Calculated properties

Rb2GeClBr3 in No. 71 | MACE-MPA-0 (machine-learned potential) | GH: 7.32 GPa | polycrystalline Young's modulus (Hill): 19.06 GPa | ν_VRH: 0.301 | vL (polycrystal): 2.786 km s⁻¹ | aggregate shear-wave velocity VS: 1.487 km s⁻¹ | elastic Debye temperature θD: 148.2 K
Ti3MoC2As2 in No. 156 | PET-OMat-S (machine-learned potential) | GH: 106.9 GPa | polycrystalline Young's modulus (Hill): 267.6 GPa | C11: 285.1 GPa | C12: 115.3 GPa | C13: 126.0 GPa | C33: 313.3 GPa